Computed values

compound & method & remark & valence offset (film less substrate) [eV] & conduction offset (film less substrate) [eV] \\
\hline
P-4m2 CdZnTe2(112) [zincblende (110)] on F-43m AlSb(110) & r²SCAN+rVV10 with dielectric-dependent hybrid r²SCAN band edges & not checked against measurements & -0.48 & -0.35 \\
KNdTe$_2$(10-14)/AgGaSe$_2$(110) interface & r²SCAN+rVV10 with HSE06 band edges & 4f levels left out & 0.56 & 0.76 \\